Within rev-vdW-DF2//r2SCAN+rVV10, the reaction 1/2 H2(g) → H(surface) on Mo(100) surface carrying 15.2 adsorbed hydrogen atoms per nm², with no termination before adsorption (surface unit cell of 0.79 nm²) (remark: r2SCAN+rVV10 missed its lab check; r2SCAN+rVV10's magnetism here may be an artefact) is found to have a mean energy of reaction for building up this coverage from zero of -0.62 eV and a mean ΔE_rxn from 10.1 nm⁻² up to this coverage of -0.60 eV.
Al(C2H5)3 adsorbed on the mixed aluminum/scandium-terminated (111) face of Al3Sc already covered with 3.4 N(CH3)2 species per square nanometer (1.16 nm² surface supercell) was studied in r2SCAN+rVV10//rev-vdW-DF2 (remark: a rough estimate, and no saddle), where its E_pen through the adlayer (relative to the gas phase) equals 0.42 eV.
Within DD-PBE0 on HSE06 geometries, an aluminum-for-lanthanum substitution adjacent to an yttrium-for-lanthanum substitution in hexagonal lanthanum oxide (charge +1, spin 1/2, about C1 symmetry, nucleus: La with 7 O at 2.35 to 2.69 Å, 2.6 Å from the atom with the most spin) (remark: a lower, rearranged state exists; the isotropic part lacks core polarization) is found to have an isotropic hyperfine constant a_iso of ¹³⁹La of -27.6 MHz and an anisotropic ¹³⁹La hyperfine coupling constant b (A∥ = a + 2b) of 4.86 MHz.
Within RPBE//r2SCAN+rVV10, the etch step (*Si)(*SiH)2Si(OH) + OH(g) → Si-O-Si, with the radical bridging the two atoms whose bond has parted (OH• breaking the Si-Si chain bond) on Si(110) whose top-layer Si atoms each carry one H (surface unit cell of 1.25 nm²) (remark: not checked against measurements) is found to have an E(product) − E(separated reactants) of -1.52 eV.
Within rev-vdW-DF2 on r2SCAN+rVV10 geometries, the reaction Zn-O + H2 → Zn-H + H-O of one molecule with one Zn-O bond in ZnSnO3 (amorphous) (mean value for 3 representative bonds) (remark: the same calculation in r2SCAN+rVV10 missed its lab check on reaction energies; a learned potential made the glass; the search is unsure in glasses with a metal; reducing the cations instead may be far more favourable; at some sites the attacked bond doesn't fully break; at some sites the energy may include a settling of the glass) is found to have a ΔE_rxn (vs. free molecule + empty glass, negative = favourable) of 1.22 eV.
Within HSE06 hybrid DFT, S on N's site next to Ti on Al's site in wurtzite AlN in P63mc (charge +1, spin 1/2, about Cs symmetry, nucleus: Al with 4 N at 1.85 to 1.94 Å, 2.72 Å from the atom with the most spin) (remark: the isotropic part lacks core polarization) is found to have an isotropic hyperfine parameter a for ²⁷Al of -2.06 MHz and a ²⁷Al anisotropic hyperfine constant b (A∥ = a + 2b) of 0.86 MHz.
Within r2SCAN meta-GGA, a V_O–2H complex near the Al2SiO5/GaN(0001) interface (GaN(0001)/a-Al2SiO5, Ga face, interface 1, distance 0.8 Å into a-Al2SiO5) (remark: one site in one model; a lower structure may be missing; not checked against measurements) is found to have a binding energy (positive if bound) relative to 2 separate atoms of interstitial H 2.8 Å into the amorphous Al2SiO5 (Fermi level at mid-gap of GaN) of -1.24 eV.
Within HSE06 hybrid DFT, As on Ga's site next to B on Ga's site in zinc-blende GaAs in F-43m (charge +1, spin 1/2, about Cs symmetry, nucleus: As with 3 Ga at 2.46 to 2.47 Å and 1 As at 2.57 Å, 4.5 Å from the atom with the most spin) is found to have a ⁷⁵As nuclear quadrupole coupling constant of 127 MHz, an asymmetry of the EFG tensor of 0.05, an integrated spin magnetization in the atom's Voronoi volume of 0.211 electrons, a s contribution to the site's PAW-sphere spin magnetisation of 0.011 electrons and an atomic p spin population ρp (PAW sphere) of 0.105 electrons.
An O atom (bonded to 2 In and 1 Ga; 2.88 Å from the defect) at an O vacancy holding one H (charge -1; as H on metal; the missing O was bonded to 1 In, 1 Ga and 1 Zn; nearest metals Ga at 1.5 Å, In at 1.9 Å, Zn at 2.4 Å, Ga at 3.4 Å and Ga at 3.6 Å) in amorphous indium gallium zinc oxide with an atomic ratio of In:Ga:Zn = 2:1:1 was studied in r2SCAN meta-GGA (remark: such values missed their lab check; a learned potential made the glass; it may ionize in a larger cell; metals trap two of the electrons, and in HSE06 such forms are almost never as stable as charge +1), where its ¹⁷O QCC (C_Q) equals 4.85 MHz and its asymmetry ηQ of the quadrupole coupling tensor equals 0.40.
the aqueous-phase H2O2 oxidation of the Si(SiH3)(OH)2-SiH3 cluster model of Si at its Si-Si bond (1 further explicit water, etchant at 1 mol/L, an alternative to the lowest path found, one-step oxidation) was studied in PBE0-D3(BJ)/SMD//B3LYP-D4 (remark: this method missed its lab check), where its effective activation Gibbs energy at 25 °C (maximum rise above the lowest preceding minimum, reactants included) equals 101.9 kJ/mol.
An isolated [100] wire in vacuum, 0.74 nm in diameter, of tantalum nitride in #225 (wire stoichiometry Ta9N9, 18 atoms in the 1D unit cell) was studied in PBEsol on rescaled r2SCAN geometries, where its g(EF), electronic density of states per atom at the Fermi level equals 0.226 states/(eV atom).
Within G₀W₀@r2SCAN + r2SCAN relaxation energies, interstitial W in MgZn7Se8 in F-43m (an ordered alloy) (remark: a lower state may be missing; spin-orbit coupling matters here, and is left out; less sure for a partly filled d or f shell; the host's gap may be too narrow; not converged with the cell's size; not checked against measurements) is found to have a (+/0) thermodynamic transition level above the valence band edge of 2.54 eV.
Within r2SCAN on HSE06 geometries, a fluorine-for-oxygen substitution adjacent to a sulfur-for-oxygen substitution in α-quartz silica (charge 0, spin 1/2, about C1 symmetry, nucleus: Si with 2 O at 1.62 to 1.64 Å and 1 S at 2.11 Å, with the most spin) (remark: this charge is never the stable one; the isotropic part lacks core polarization) is found to have an isotropic hyperfine constant a(²⁹Si) of -1088 MHz and an anisotropic ²⁹Si hyperfine constant b (A∥ = a + 2b) of -59.0 MHz.
Within RPBE//r2SCAN+rVV10, the etch reaction ZnCl2(s) + HI(g) → ZnClI(g) + HCl(g) of bulk ZnCl2 in Pna21 (remark: only r2SCAN+rVV10 has a lab check's verdict) is found to have an overall reaction energy per removed atom of 0.18 eV.
A vanadium-for-indium substitution in ordered In0.25Al0.75P in #215 (atomically ordered alloy) was studied in r2SCAN with HSE06 band edges (remark: this method missed its lab check), where its highest thermodynamically stable charge state equals 1 e and its minimum stable charge state equals -1 e.
Within DD-PBE0 on HSE06 geometries, a magnesium-for-aluminum substitution adjacent to a magnesium-for-aluminum substitution in sapphire (alumina) (charge +1, spin 3/2, about C1 symmetry, nucleus: Al with 6 O at 1.83 to 2.01 Å, 1.83 Å from the atom with the most spin, mean of 2 alike) (remark: the ground state is unsure) is found to have a ²⁷Al quadrupolar coupling constant of 3.30 MHz and an integrated spin magnetization in the atom's Voronoi volume of -0.009 electrons.
Within rev-vdW-DF2, the reaction Si2H6* + F* → SiH3SiH2* + HF* on Si-terminated IrSi(011) (axes b < a < c) precovered with 5.1 F per nm² (1.57 nm² surface supercell) (remark: not checked against measurements; an adsorbed state may be short-lived; it may split as it lands; the surface itself rearranges; the layer rearranges into a higher form than its reference, and a lower one may exist; a bond is so stretched that an adsorbate may be little more than its pieces) is found to have a ΔE_rxn (species adsorbed separately) of -1.41 eV.
Within RPBE//r2SCAN+rVV10, the etch step (*N)2(*NH)Si(CF3) + HF(g) + H2O(g) → (*N)2SiF(CF3) + *NH2 + H2O(g) (HF breaking the Si-N back bond (to *NH), with H2O as the proton's relay) on β-Si3N4(0001) with 6.0 NH2 and 6.0 NH per nm² (1.50 nm² cell) (remark: not checked against measurements; the path runs on past a lower adduct) is found to have a ΔE_rxn with reactants and products at infinite separation of 1.68 eV, a relative energy of the adsorbed product state (separated reactants = 0) of 1.64 eV and an energy required to desorb the volatile reaction product of 0.04 eV.
An O atom (bonded to 3 In; to 4 In without the defect; 2.90 Å from the defect) at an O vacancy (charge +2; the missing O was bonded to 2 In and 1 Zn; nearest metals Zn at 2.1 Å, In at 2.5 Å, In at 2.5 Å, Zn at 2.6 Å and In at 3.4 Å) in In-Zn-O in the amorphous phase (In:Zn at. ratio 5:1) was studied in LAK on r2SCAN geometries (remark: such values missed their lab check; a learned potential made the glass), where its ¹⁷O QCC (C_Q) equals 3.40 MHz.
interstitial O near the HfO2/GaN(0001) interface (3.3 Å into the GaN from interface 1, the Ga face, (0001), of GaN against HfO2, bonded to 4 Ga at charge +2, bonded to 2 Ga + 1 N at charge 0) was studied in TASK (remark: one site in one model; includes a wider rearrangement of the stack; the defect moves or rebonds away from this site; the same calculation in HSE06 missed its lab check), where its U_eff (q = +1) equals -0.09 eV.
Within LAK on r2SCAN geometries, β-Ga2O3 (C2/m) with Bi on 1.67% of the Ga sites (6.3×10²⁰ cm⁻³) (periodic array of neutral dopants, site beside 6 O, at the undoped r2SCAN lattice, no spin-orbit coupling) (remark: not checked against measurements; one dopant per cell can't show mixed charge states) is found to have a host-band free-carrier count per dopant of 0.00.
cobalt aluminide in #221 ([110] tensile deformation with full transverse and shear relaxation) was studied in r2SCAN meta-GGA (remark: run without spin, though a magnetic state lies lower at the highest stress; past the first instability in r2SCAN), where its min. phonon freq. (12.5% tensile strain, small-supercell q-points, excl. Γ acoustic modes, imaginary if < 0) equals 3.57 THz and its min. phonon freq. (20% tensile strain, small-supercell q-points, excl. Γ acoustic modes, imaginary if < 0) equals 1.59 THz.
Within r2SCAN meta-GGA, substitutional Sn on the Zn site at a pure-edge threading dislocation (b = a) in zinc oxide in #186 (Burgers vector 1/3⟨11-20⟩, line along [0001], glide plane (1-100), core structure: 8 ring, one defect per 10.4 Å of line) (remark: not checked against measurements) is found to have a charge transition level ε(+2/0) at the dislocation core, relative to the bulk VBM of 1.13 eV.
One Kr atom in Ga2O3 (amorphous) (at one cell's bottleneck, in a ring of 6 Ga and 6 O atoms, centred 1.69 Å from the nearest atom of the undisturbed glass, closest contact Kr to O 2.55 Å) was studied in rev-vdW-DF2 on r2SCAN+rVV10 geometries (remark: not checked against measurements; a learned potential made the glass; bonds of the glass change), where its permeation activation energy EP (maximum along the most favorable pathway through the glass, measured from the free gas) equals 4.73 eV and its migration barrier from the lowest-energy site to the highest saddle point on the most favorable path through the glass equals 3.66 eV.